DFT results

a (10-1)-oriented AlY4Te3 surface [P2/c] was studied in r2SCAN, where its adsorption energy of whole NH3 in r2SCAN equals -1.09 eV. Within r2SCAN, a (100)-oriented In3Cu2Sr3 surface [C2/m] is found to have an adsorption energy of whole NH3 in r2SCAN of -0.76 eV. Within r2SCAN, a (0001)-oriented CaLi4As2 surface [R-3m] is found to have an adsorption energy of whole NH3 in r2SCAN of -0.59 eV. Within r2SCAN, a (110)-oriented GaHgSr2 surface [Fm-3m] is found to have an adsorption energy of whole NH3 in r2SCAN of -0.70 eV.